Computed values

r²SCAN run on Fr2RbZnF6 (Fm-3m) finished: unsigned on-site spin magnetic moment (Zn, w/ SOC) = 0.27 μ_B, total spin magnetic moment with spin-orbit coupling = 1.00 μB per formula unit